Simulation summary

Calculations on C1 Co1 Sc1 (C2/m, No. 12) with r2SCAN meta-GGA yield a 3d-projected local density of states at the Fermi level per eV per scandium atom of 0.39, a 3d-projected local density of states at the Fermi level per eV per cobalt atom of 0.42 and a 2p-projected local density of states at the Fermi level per eV per carbon atom of 0.14.
With r²SCAN+U+rVV10, we obtain for Cl6 Cs3 Mn1 Na1 (R-3c, No. 167) an avg. Bader charge (Cs) of 0.86 e, an avg. Bader charge (Na) of 0.89 e, an avg. Bader charge (Mn) of 1.45 e and an avg. Bader charge (Cl) of -0.82 e.
With r2SCAN meta-GGA, we obtain for Ga1 La1 Rh2 Sn1 (P4/nmm, No. 129) a Sn 5p PDOS per atom integrated over occupied states of 2.6 and a normalized first moment of the occupied Sn 5p projected density of states about EF of -3.10 eV.
With r2SCAN meta-GGA, we obtain for Au5 Cu5 In2 (C2/m, No. 12) a volume of 16 Å³ per atom.
Calculations on C4 N4 Pt1 Rb2 (Imma, No. 74) with r2SCAN meta-GGA yield a hole effective mass along a of 0.39 mₑ.
With r²SCAN+U, we obtain for Li2CrCl4 (C2/m) an electron effective mass m* of 3.00 mₑ.
With HSE06 hybrid DFT, we obtain for ordered Rb1.5K0.5TlI3 (C2/m, No. 12) a calculated band gap Eg of 4.2 eV.
Calculations on Ag1 Gd1 S2 (P41212, No. 92) with r2SCAN meta-GGA yield an avg. Bader charge (Ag) of 0.39 e, an avg. Bader charge (Gd) of 1.95 e and an avg. Bader charge (S) of -1.17 e.
With r2SCAN meta-GGA, we obtain for Hf4ZnGaC2 (P-6m2) a N(EF) of 0.37 per eV per atom.
With HSE06 hybrid DFT, we obtain for Cr1 F8 H2 Na2 (C2/m, No. 12) a largest magnitude of the magnetisation integrated over one Cr-centred atomic sphere of 1.64 μ_B.
With r²SCAN + spin-orbit coupling, we obtain for ThP2N4 (C2) a spin splitting of the valence band of 15 meV, a valence-band linear Rashba/Dresselhaus spin-splitting coefficient of 0.21 eV Å, a conduction band spin-splitting energy of 7 meV and a spin-splitting parameter α of the conduction band of 0.15 eV Å.
Calculations on F2 S1 Se1 Tl6 (P1, No. 1) with r²SCAN+rVV10 yield an avg. Bader vol. (Tl) of 30.1 Å^3, an avg. Bader vol. (Se) of 31.9 Å^3, an avg. Bader vol. (S) of 27.2 Å^3 and an avg. Bader vol. (F) of 13.8 Å^3.